Task: estimate the transition-state theory on rev-vdW-DF2//r2SCAN+rVV10 result for the reaction [C4H12NSi]* + Mo(CO)6 → [C4H12NSi]Mo(CO)5* + CO at a full inhibitor layer of bis(dimethylamino)dimethylsilane (bound by SiMe2(NMe2)2 + H* → SiC4H12N* + C2H7N; 1.8 per nm²) on amorphous Al$_2$O$_3$ surface with an OH density of 7.2 nm⁻² (1.11 nm² supercell, gas pressure 10 Pa) (remark: not checked against measurements; an unconfirmed saddle; one patch of a glass that a learned potential made; the slab has a lower form; with estimated vibrations).
Answer: log10 of the first-order rate constant for reaction of the adsorbed species, in s⁻¹, at 250 °C -6.0

Q: What does transition-state theory on rev-vdW-DF2//r2SCAN+rVV10 give for the reaction Hf(NMe2)4 → Hf(NMe2)3* + NMe2* (Hf(NMe2)4 = tetrakis(dimethylamido)hafnium) at a full inhibitor layer of benzaldehyde (bound by benzaldehyde → C7H5O* + ½ H2; 2.5 per nm²) on bare Ru(0001) slab (1.57 nm² supercell, gas pressure 10 Pa) (remark: not checked against measurements; an unconfirmed saddle; the inhibitors move aside, over an unknown barrier; with estimated vibrations)?
A: The log10 of the first-order rate constant for reaction of the adsorbed species, in s⁻¹, at 250 °C is -11.3.

Q: What does transition-state theory on ωB97M-V//r2SCAN+rVV10 give for the reaction O-[C4H12NSi]* + RuCp2 → O-Ru(C5H5)* + [C4H12NSi]C5H5 (RuCp2 = bis(cyclopentadienyl)ruthenium) at a full inhibitor layer of bis(dimethylamino)dimethylsilane (bound by SiMe2(NMe2)2 + H* → SiC4H12N* + C2H7N; 2.1 per nm²), less one molecule per cell, on amorphous SiO2 with 4.1 OH per nm² (1.45 nm² cell, gas at 10 Pa) (remark: not checked against measurements; a higher saddle may lie on the way; from a constrained structure, not a true saddle; one patch of a glass that a learned potential made; the reference layer relaxed to a lower form; the slab has a lower form; with estimated vibrations)?
A: The log10 of the first-order rate constant for reaction of the adsorbed species, in s⁻¹, at 250 °C is -25.3.

Q: What does transition-state theory on HSE06-D3(BJ)//r2SCAN+rVV10 give for the reaction O-H* + Ru(cymene)(chd) → O-Ru(chd)(cymene·H)* (Ru(cymene)(chd) = (1,3-cyclohexadiene)(p-cymene)ruthenium) on amorphous HfO2 with 6.7 OH per nm² (1.19 nm² cell, gas at 10 Pa) (remark: r2SCAN+rVV10 missed its lab check on sticking probabilities; a lower path may exist; one patch of a glass that a learned potential made; with estimated vibrations)?
A: The log10 of the first-order rate constant for reaction of the adsorbed species, in s⁻¹, at 250 °C is -6.1.

Q: What does transition-state theory on HSE06-D3(BJ)//r2SCAN+rVV10 give for the reaction Hf(OtBu)4 → Hf(OtBu)3* + OtBu* (with further changes of bonds; Hf(OtBu)4 = tetrakis(tert-butoxo)hafnium) on Cu$_2$O(100) with 5.6 bridging OH/nm² (model of native copper oxide) (1.43 nm² supercell, gas pressure 10 Pa) (remark: r2SCAN+rVV10 missed its lab check on sticking probabilities; crowded by its periodic images; includes a rearrangement of the surface; with estimated vibrations)?
A: The log10 of the first-order rate constant for reaction of the adsorbed species, in s⁻¹, at 250 °C is 7.4.

Task: estimate the transition-state theory on optB88-vdW//r2SCAN+rVV10 result for the reaction Ru(tmm)(CO)3 → Ru(tmm)(CO)3* (between the inhibitors; Ru(tmm)(CO)3 = tricarbonyl(trimethylenemethane)ruthenium) at a full inhibitor layer of bis(dimethylamino)dimethylsilane (bound by SiMe2(NMe2)2 → SiC6H17N2* + ½ H2; 2.0 per nm²) on bare Mo(110) (1.54 nm² cell, gas at 10 Pa) (remark: not checked against measurements; from a constrained structure, not a true saddle; the inhibitors move aside, over an unknown barrier; the top may be a constrained point on the way into the layer; with estimated vibrations).
Answer: log10 of the first-order rate constant for reaction of the adsorbed species, in s⁻¹, at 250 °C 11.7

Task: estimate the transition-state theory on HSE06-D3(BJ)//r2SCAN+rVV10 result for the reaction MoO2Br2 → MoO2Br2* (in which the surface's Si-N bond parts) on a-Si$_3$N$_4$ with 4.3 NH$_2$/nm² and 4.3 NH/nm² (1.16 nm² supercell, gas pressure 10 Pa) (remark: r2SCAN+rVV10 missed its lab check on sticking probabilities; its edge-sharing tetrahedra may be unusually reactive; one patch of a glass that a learned potential made; the slab has a lower form; with estimated vibrations).
Answer: log10 of the first-order rate constant for reaction of the adsorbed species, in s⁻¹, at 250 °C 1.2

Q: What does transition-state theory on rev-vdW-DF2//r2SCAN+rVV10 give for the reaction Ru(tmm)(CO)3 → Ru(tmm)(CO)2* + CO* (Ru(tmm)(CO)3 = tricarbonyl(trimethylenemethane)ruthenium) at a full inhibitor layer of butyltrihydroxysilane (bound by Si(nBu)(OH)3 → SiC4H11O3* + ½ H2; 5.6 per nm²), less one molecule per cell, on clean TiN(100) surface (1.78 nm² supercell, gas pressure 10 Pa) (remark: not checked against measurements; from a constrained structure, not a true saddle; with estimated vibrations)?
A: The log10 of the first-order rate constant for reaction of the adsorbed species, in s⁻¹, at 250 °C is -58.9.